Calculated properties

1. orthorhombic BeZnTe2 [Pmn21]: r²SCAN + spin-orbit coupling intrinsic Seebeck coefficient at 900 K with DOS scattering 220 uV/K
2. monoclinic Ca3P2 [C2/m]: r²SCAN + spin-orbit coupling intrinsic Seebeck coefficient at 900 K with DOS scattering -379 uV/K
3. hexagonal Ge2Sb2Te5: r²SCAN + spin-orbit coupling (remark: The undoped crystal's own electrons and holes change the coefficient by 10 μV/K or more up to 10¹⁸ per cm³ at 300 K, up to 10¹⁹ at 600 K and up to 10²⁰ at 900 K, and the second set's often at heavier doping and lower temperature too. Those values hang on the gap, and on giving electrons and holes the same relaxation time. r2SCAN usually makes a gap too narrow. HSE06 gives these bands a gap of 0.25 eV) intrinsic Seebeck coefficient at 900 K with DOS scattering 26 uV/K
4. tetragonal Sn2ZnBeAs4 [I-42m]: r²SCAN + spin-orbit coupling (remark: The undoped crystal's own electrons and holes change the coefficient by 10 μV/K or more up to 10¹⁸ per cm³ at 600 K and up to 10¹⁹ at 900 K, and the second set's often at heavier doping and lower temperature too. Those values, of which some even have their sign reversed, hang on the gap, and on giving electrons and holes the same relaxation time. r2SCAN usually makes a gap too narrow. HSE06 gives these bands a gap of 0.73 eV) intrinsic Seebeck coefficient at 300 K with DOS scattering -177 uV/K
5. alpha-PbO2: HSE06 + spin-orbit coupling intrinsic Seebeck coefficient at 300 K with DOS scattering -349 uV/K, intrinsic Seebeck coefficient at 600 K with DOS scattering -153 uV/K, intrinsic Seebeck coefficient at 900 K with DOS scattering -98 uV/K
6. tetragonal Sc2Ag2Sr3O5S2 [I4/mmm]: r²SCAN + spin-orbit coupling intrinsic Seebeck coefficient at 900 K with DOS scattering -972 uV/K
7. hexagonal Zr2N2S [P63/mmc]: HSE06 + spin-orbit coupling intrinsic Seebeck coefficient at 900 K with DOS scattering 136 uV/K
8. orthorhombic SnCdCu2Te2S2 [Fmm2]: HSE06 + spin-orbit coupling intrinsic Seebeck coefficient at 300 K with DOS scattering -840 uV/K, intrinsic Seebeck coefficient at 600 K with DOS scattering -428 uV/K, intrinsic Seebeck coefficient at 900 K with DOS scattering -294 uV/K
9. orthorhombic InBiS3 [Pnma]: HSE06 + spin-orbit coupling intrinsic Seebeck coefficient at 900 K with DOS scattering -987 uV/K
10. SrVAsO6 [P-31c]: r²SCAN + spin-orbit coupling (remark: The holes are so heavy that they may hop rather than move in bands, which the calculation assumes) intrinsic Seebeck coefficient at 900 K with DOS scattering -1098 uV/K
11. half-Heusler RuVSb: HSE06 + spin-orbit coupling intrinsic Seebeck coefficient at 600 K with DOS scattering 190 uV/K, intrinsic Seebeck coefficient at 900 K with DOS scattering 168 uV/K
12. C14H12CdN8S2 [P-1]: r²SCAN + spin-orbit coupling (remark: The holes are so heavy that they may hop rather than move in bands, which the calculation assumes) intrinsic Seebeck coefficient at 900 K with DOS scattering -923 uV/K
13. orthorhombic Nb2SrO4 [Pbcm]: HSE06 + spin-orbit coupling intrinsic Seebeck coefficient at 900 K with DOS scattering 872 uV/K
14. Mg4TeSe3 [R3m]: r²SCAN + spin-orbit coupling intrinsic Seebeck coefficient at 900 K with DOS scattering -1020 uV/K
15. tetragonal BiLa2N [P4/nmm]: r²SCAN + spin-orbit coupling (remark: The undoped crystal's own electrons and holes change the coefficient by 10 μV/K or more up to 10²⁰ per cm³ at 300 K, up to 10²⁰ at 600 K and up to 10²¹ at 900 K, and the second set's often at heavier doping and lower temperature too. Those values, of which some even have their sign reversed, hang on the overlap, and on giving electrons and holes the same relaxation time. r2SCAN can close a real gap) intrinsic Seebeck coefficient at 300 K with DOS scattering -6 uV/K
16. HgGa2Se2 [R-3m]: r²SCAN + spin-orbit coupling intrinsic Seebeck coefficient at 600 K with DOS scattering -247 uV/K